Simulation summary

With r²SCAN, we obtain for Ba$_3$Sc$_2$O$_5$Te in P4/mmm, No. 123 a field gradient Vzz (Sc) of 5.53 ×10²¹ V/m², a field gradient's asymmetry (Sc) of 0.00, a quadrupole coupling size (Sc) of 29.4 MHz, a highest NQR line (Sc) of 6.31 MHz, a field gradient Vzz (Te) of 17.6 ×10²¹ V/m² and a field gradient's asymmetry (Te) of 0.00. With r²SCAN, we obtain for Ra2HgF8 in Immm a field gradient Vzz (Ra) of -5.41 ×10²¹ V/m² and a field gradient's asymmetry (Ra) of 0.74. With r²SCAN, we obtain for ThTc$_2$Si$_2$ in I4/mmm, No. 139 a field gradient Vzz (Th) of -56.1 ×10²¹ V/m², a field gradient's asymmetry (Th) of 0.00, a quadrupole coupling size (Th) of 4222 MHz, a highest NQR line (Th) of 1267 MHz, a field gradient Vzz (Tc) of 9.21 ×10²¹ V/m² and a field gradient's asymmetry (Tc) of 0.00. With r²SCAN, we obtain for BiTiSbO$_6$ in P312, No. 149 a field gradient Vzz (Bi) of -7.11 ×10²¹ V/m², a field gradient's asymmetry (Bi) of 0.00, a quadrupole coupling size (Bi) of 72.6 MHz, a highest NQR line (Bi) of 12.1 MHz, a field gradient Vzz (Ti) of 1.76 ×10²¹ V/m² and a field gradient's asymmetry (Ti) of 0.00. With r²SCAN, we obtain for NaYbSiO$_4$ in Pnma, No. 62 a field gradient Vzz (Na) of 1.35 ×10²¹ V/m², a field gradient's asymmetry (Na) of 0.28, a quadrupole coupling size (Na) of 3.40 MHz, a highest NQR line (Na) of 1.72 MHz, a field gradient Vzz (Si) of 2.16 ×10²¹ V/m² and a field gradient's asymmetry (Si) of 0.97. With r2SCAN+rVV10, we obtain for Cs$_2$Pb$_2$Te$_2$Se in C2/m, No. 12 a field gradient Vzz (Cs) of -8.18 ×10²¹ V/m², a field gradient's asymmetry (Cs) of 0.36, a quadrupole coupling size (Cs) of 0.679 MHz, a highest NQR line (Cs) of 0.143 MHz, a field gradient Vzz (Pb) of 8.33 ×10²¹ V/m² and a field gradient's asymmetry (Pb) of 0.60. With r²SCAN, we obtain for BaCa2Al9 in R-3m a field gradient Vzz (Ba) of 2.39 ×10²¹ V/m², a field gradient's asymmetry (Ba) of 0.00, a quadrupole coupling size (Ba) of 13.7 MHz, a highest NQR line (Ba) of 6.83 MHz, a field gradient Vzz (Ca) of 0.38 ×10²¹ V/m² and a field gradient's asymmetry (Ca) of 0.00. Calculations on Sc$_4$Mg in I4/m, No. 87 with r²SCAN yield a field gradient Vzz (Sc) of -0.89 ×10²¹ V/m², a field gradient's asymmetry (Sc) of 0.04, a quadrupole coupling size (Sc) of 4.73 MHz, a highest NQR line (Sc) of 1.01 MHz, a field gradient Vzz (Mg) of 0.08 ×10²¹ V/m² and a field gradient's asymmetry (Mg) of 0.00. Calculations on Y$_2$Ni$_3$AgSn$_4$ in P$\bar{4}$m2, No. 115 with r²SCAN yield a field gradient Vzz (Y) of 2.50 ×10²¹ V/m², a field gradient's asymmetry (Y) of 0.25, a field gradient Vzz (Ag) of -0.38 ×10²¹ V/m² and a field gradient's asymmetry (Ag) of 0.00. With r²SCAN, we obtain for Sc$_3$Mg$_3$Pt$_2$ in P$\bar{6}$2m, No. 189 a field gradient Vzz (Sc) of 4.69 ×10²¹ V/m², a field gradient's asymmetry (Sc) of 0.33, a quadrupole coupling size (Sc) of 24.9 MHz, a highest NQR line (Sc) of 5.28 MHz, a field gradient Vzz (Mg) of -1.62 ×10²¹ V/m² and a field gradient's asymmetry (Mg) of 0.89. Calculations on Cs$_2$TlInCl$_6$ in Fm$\bar{3}$m, No. 225 with r2SCAN+rVV10 yield a field gradient Vzz (Cs) of 0.00 ×10²¹ V/m², a field gradient Vzz (Tl) of 0.00 ×10²¹ V/m², a field gradient Vzz (In) of 0.00 ×10²¹ V/m², a field gradient Vzz (Cl) of 11.5 ×10²¹ V/m², a field gradient's asymmetry (Cl) of 0.00 and a quadrupole coupling size (Cl) of 22.7 MHz. With r2SCAN+rVV10, we obtain for GaSiPS in P3m1 a field gradient Vzz (P) of -5.60 ×10²¹ V/m², a field gradient's asymmetry (P) of 0.00, a field gradient Vzz (S) of -5.54 ×10²¹ V/m², a field gradient's asymmetry (S) of 0.00, a quadrupole coupling size (S) of 9.30 MHz and a highest NQR line (S) of 4.65 MHz. With r2SCAN+U, we obtain for Mn3(AsO4)2 in P21/c a field gradient Vzz (As) of -1.79 ×10²¹ V/m², a field gradient's asymmetry (As) of 0.94, a quadrupole coupling size (As) of 13.5 MHz and a highest NQR line (As) of 7.65 MHz. With r²SCAN, we obtain for Ba2Mg3Zn6 in Cmmm a field gradient Vzz (Ba) of 2.05 ×10²¹ V/m², a field gradient's asymmetry (Ba) of 0.68, a quadrupole coupling size (Ba) of 11.7 MHz and a highest NQR line (Ba) of 6.30 MHz. Calculations on MgScInI$_6$ in P312, No. 149 with r2SCAN+rVV10 yield a field gradient Vzz (Mg) of -0.048 ×10²¹ V/m², a field gradient's asymmetry (Mg) of 0.00, a quadrupole coupling size (Mg) of 0.229 MHz, a highest NQR line (Mg) of 0.069 MHz, a field gradient Vzz (Sc) of -0.059 ×10²¹ V/m² and a field gradient's asymmetry (Sc) of 0.00. With r²SCAN, we obtain for Sr$_2$Pt$_4$ZnIn$_3$ in P$\bar{4}$m2, No. 115 a field gradient Vzz (Sr) of 0.56 ×10²¹ V/m², a field gradient's asymmetry (Sr) of 0.84, a quadrupole coupling size (Sr) of 4.15 MHz, a highest NQR line (Sr) of 0.650 MHz, a field gradient Vzz (Zn) of 3.75 ×10²¹ V/m² and a field gradient's asymmetry (Zn) of 0.00. Calculations on FeBr2 in C2/m with r2SCAN+U+rVV10 yield a field gradient Vzz (Fe) of 20.0 ×10²¹ V/m², a field gradient's asymmetry (Fe) of 0.08, a field gradient Vzz (Br) of -4.30 ×10²¹ V/m², a field gradient's asymmetry (Br) of 0.28, a quadrupole coupling size (Br) of 32.1 MHz and a highest NQR line (Br) of 16.3 MHz. Calculations on Mg$_3$Cu$_2$Al$_7$ in R$\bar{3}$m, No. 166 with r²SCAN yield a field gradient Vzz (Cu) of -1.79 ×10²¹ V/m², a field gradient's asymmetry (Cu) of 0.00, a quadrupole coupling size (Cu) of 9.51 MHz and a highest NQR line (Cu) of 4.76 MHz. With r2SCAN+rVV10, we obtain for Fr2GeS4 in C2/m a field gradient Vzz (Ge) of -10.7 ×10²¹ V/m², a field gradient's asymmetry (Ge) of 0.35, a quadrupole coupling size (Ge) of 50.6 MHz and a highest NQR line (Ge) of 8.34 MHz. With r²SCAN, we obtain for BaPd2S4 in P21/m a field gradient Vzz (Ba) of -3.75 ×10²¹ V/m², a field gradient's asymmetry (Ba) of 0.02, a quadrupole coupling size (Ba) of 21.4 MHz and a highest NQR line (Ba) of 10.7 MHz. With r²SCAN, we obtain for TaMnRuAl in P4mm, No. 99 a field gradient Vzz (Ta) of -8.91 ×10²¹ V/m², a field gradient's asymmetry (Ta) of 0.66, a quadrupole coupling size (Ta) of 683 MHz, a highest NQR line (Ta) of 140 MHz, a field gradient Vzz (Mn) of 2.20 ×10²¹ V/m² and a field gradient's asymmetry (Mn) of 0.91. With r²SCAN, we obtain for ScHf$_2$InN in P4/mmm, No. 123 a field gradient Vzz (Sc) of -5.57 ×10²¹ V/m², a field gradient's asymmetry (Sc) of 0.00, a quadrupole coupling size (Sc) of 29.6 MHz, a highest NQR line (Sc) of 6.35 MHz, a field gradient Vzz (Hf) of -42.8 ×10²¹ V/m² and a field gradient's asymmetry (Hf) of 0.35. With r2SCAN+rVV10, we obtain for Cs$_2$In$_2$Bi$_2$O in C2/m, No. 12 a field gradient Vzz (O) of 10.7 ×10²¹ V/m², a field gradient's asymmetry (O) of 0.04, a quadrupole coupling size (O) of 6.64 MHz and a highest NQR line (O) of 1.99 MHz. Calculations on CaAgIn$_2$ in Cmcm, No. 63 with r²SCAN yield a field gradient Vzz (In) of 6.16 ×10²¹ V/m², a field gradient's asymmetry (In) of 0.84, a quadrupole coupling size (In) of 115 MHz and a highest NQR line (In) of 18.0 MHz. With r2SCAN+rVV10, we obtain for ordered In$_{0.125}$Ga$_{0.875}$Sb in F$\bar{4}$3m, No. 216 a field gradient Vzz (In) of 0.00 ×10²¹ V/m². With r²SCAN, we obtain for Ta$_2$Fe$_3$Sn in P6$_3$/mmc, No. 194 a field gradient Vzz (Ta) of -9.46 ×10²¹ V/m², a field gradient's asymmetry (Ta) of 0.00, a quadrupole coupling size (Ta) of 725 MHz, a highest NQR line (Ta) of 155 MHz, a field gradient Vzz (Fe) of -3.54 ×10²¹ V/m² and a field gradient's asymmetry (Fe) of 0.92. With r²SCAN, we obtain for LaY$_3$Pt$_2$ in Pmc2$_1$, No. 26 a field gradient Vzz (La) of 5.51 ×10²¹ V/m², a field gradient's asymmetry (La) of 0.69, a quadrupole coupling size (La) of 27.5 MHz and a highest NQR line (La) of 5.59 MHz. With r2SCAN+rVV10, we obtain for C$_4$H$_7$CdIN$_2$OS$_2$ in P2$_1$/c, No. 14 a field gradient Vzz (Cd) of -9.74 ×10²¹ V/m², a field gradient's asymmetry (Cd) of 0.23, a field gradient Vzz (O) of 15.9 ×10²¹ V/m², a field gradient's asymmetry (O) of 0.45, a quadrupole coupling size (O) of 9.82 MHz and a highest NQR line (O) of 2.84 MHz. With r²SCAN, we obtain for GdMoN$_3$ in C2/c, No. 15 a field gradient Vzz (Mo) of 6.77 ×10²¹ V/m², a field gradient's asymmetry (Mo) of 0.48, a quadrupole coupling size (Mo) of 3.60 MHz and a highest NQR line (Mo) of 1.04 MHz. Calculations on La$_5$Sn$_2$Sb in I4/mcm, No. 140 with r²SCAN yield a field gradient Vzz (Sn) of 11.7 ×10²¹ V/m², a field gradient's asymmetry (Sn) of 0.83 and a field gradient Vzz (Sb) of 0.03 ×10²¹ V/m². Calculations on Pd6BiSb2 in P-62m with r²SCAN yield a field gradient Vzz (Bi) of 28.9 ×10²¹ V/m², a field gradient's asymmetry (Bi) of 0.00, a quadrupole coupling size (Bi) of 295 MHz, a highest NQR line (Bi) of 49.2 MHz, a field gradient Vzz (Sb) of 20.5 ×10²¹ V/m² and a field gradient's asymmetry (Sb) of 0.00. Calculations on Li$_2$Sn(OH)$_6$·2H$_2$O in P2$_1$/c, No. 14 with r2SCAN+rVV10 yield a field gradient Vzz (Li) of 0.133 ×10²¹ V/m², a field gradient's asymmetry (Li) of 0.07, a quadrupole coupling size (Li) of 0.129 MHz, a highest NQR line (Li) of 0.064 MHz, a field gradient Vzz (Sn) of -3.17 ×10²¹ V/m² and a field gradient's asymmetry (Sn) of 0.94.